* InGaZnO4 in P2/m, interstitial F, Ga and Zn ordered in rows, charge 0, spin 1/2, about Cs symmetry, nucleus: Zn with 4 O at 1.96 to 1.99 Å, 3.53 Å from the atom with the most spin, mean of 2 alike: HSE (remark: the isotropic part lacks core polarization) a<sub>iso</sub>(⁶⁷Zn) -8.34 MHz, Zn-67 anisotropic HFCC A<sub>dip</sub> (A∥ = A<sub>iso</sub> + 2A_dip) 0.83 MHz
* amorphous InGaZnO_x (In/Ga/Zn molar ratio 1/2/1), In atom (bonded to 5 O at 2.09 to 2.30 Å), defect-free, quenched sample 1: LAK on r2SCAN geometries (remark: such values missed their lab check, which had only other elements; a learned potential made the glass) ¹¹⁵In NQCC (C_Q) -213 MHz
* gas-phase dissociation Si(OH)3(OMe)⁺ → Si(OH)3 + OCH3⁺ (rearranged): ωB97M-V//ωB97X-D3(BJ) (remark: not checked against measurements) dissociation energy at 0 K 2.59 eV
* gaseous TiCl3(OH), name: trichloro(hydroxo)titanium: r2SCAN-D4//ωB97X-D3(BJ) (remark: not checked against measurements) vertical ionization energy 10.96 eV, first adiabatic ionization energy 10.76 eV, vertical electron affinity (VEA) 1.31 eV, electron affinity E(optimized neutral) − E(optimized anion) 1.95 eV, vertical detachment energy of the anion 2.40 eV
* Si in Fd-3m, Ni dopant at an Si lattice site, 1/2⟨110⟩{001} Lomer edge dislocation,, Burgers vector 1/2⟨110⟩, line along ⟨110⟩, glide plane (001), core structure: 5/7 ring, one defect per 15.4 Å of line: r²SCAN (remark: not checked against measurements; the crystal between the cell's cores is strongly sheared) core-site defect level (0/-1) above bulk E<sub>v</sub> 0.45 eV, (+1/0) transition level above the bulk valence band maximum for the defect in bulk material 0.09 eV, (0/-1) transition level above the bulk valence band maximum for the defect in bulk material 0.42 eV
* one Sn atom on free-standing pristine monolayer 1H-WSe2, where it lands, in a periodic sheet of 81 atoms: r2SCAN+rVV10 E<sub>HOMO</sub> − E<sub>vac</sub> (atom side) -4.50 eV, E<sub>LUMO</sub> vs. vacuum level on the side with the atom -3.66 eV
* aqueous Si-O scission with the H<sub>3</sub>PO<sub>4</sub>/H<sub>3</sub>O⁺ pair as the etchant (Si(OH)<sub>3</sub>-OSi(OH)<sub>3</sub> cluster for SiO<sub>2</sub>), 3 further explicit waters, etchant at 1 mol/L, its parts already together, an alternative to the lowest path found, associative path: r2SCAN-D4/SMD//B3LYP-D4 (remark: this method missed its lab check) largest free energy barrier at 25 °C measured from the reactants or any preceding minimum 62.9 kJ mol⁻¹
* gas-phase reaction Ru(C6H6) + Si(OH)3(Si(OH)3) → Ru(Si(OH)3)2(C6H6), second reactant: a molecular model of an oxygen vacancy, which is an Si-Si bond; surface modeled: silica: PBE0-D3(BJ)//ωB97X-D3(BJ) (ωB97X-V for some structures) (remark: not checked against measurements; the new group bends back onto the metal, which a surface may not allow) molar reaction enthalpy Δ<sub>r</sub>H at T = 298 K -276.4 kJ mol⁻¹